## CsBiN (C2/m)
r2SCAN+SOC results
density of states N(E) averaged over approximately EF ± 0.2 eV: 0.550 states/eV per atom

## Nb2WMo (P4/mmm), (110) surface, 9.0 Å film
BEEF-vdW results
density of states N(E) averaged over approximately EF ± 0.2 eV: 0.930 states/eV per atom

## La2Au (No. 62), (001) surface, 14.1 Å thick film
HSE03 results
density of states N(E) averaged over approximately EF ± 0.2 eV: 0.908 states/eV per atom

## BaSr2Pd2 (No. 36)
mBEEF results
density of states N(E) averaged over approximately EF ± 0.2 eV: 0.467 states/eV per atom

## YAuBi2, thin film exposing the (101) face, approximately 8 Å in thickness, {112}-oriented with respect to the parent tetragonal axes
BEEF-vdW results
density of states N(E) averaged over approximately EF ± 0.2 eV: 0.496 states/eV per atom

## Ag8Sn (I4/mmm), (001) surface, 6.1 Å film
HSE06 results
remark: doubtful
density of states N(E) averaged over approximately EF ± 0.2 eV: 0.225 states/eV per atom

## LaZn2GaGe (Imm2), (010) surface, 8.6 Å film
BLYP results
remark: doubtful
density of states N(E) averaged over approximately EF ± 0.2 eV: 0.529 states/eV per atom

## LaNb2Al4 (No. 139), (100) surface, 3.5 Å thick film
HSE03 results
density of states N(E) averaged over approximately EF ± 0.2 eV: 1.043 states/eV per atom

## CaCu4Zn4 (No. 87)
PBEsol+D3(BJ) results
density of states N(E) averaged over approximately EF ± 0.2 eV: 0.370 states/eV per atom

## LaAuGe (P-6m2)
r2SCAN+SOC results
density of states N(E) averaged over approximately EF ± 0.2 eV: 0.556 states/eV per atom
average Fermi velocity: 3.123 10⁵ m/s

## MgZr4Zn (No. 123)
SCAN+rVV10 results
density of states N(E) averaged over approximately EF ± 0.2 eV: 0.995 states/eV per atom

## SrNbO3 (I4/mcm)
r²SCAN results
density of states N(E) averaged over approximately EF ± 0.2 eV: 0.266 states/eV per atom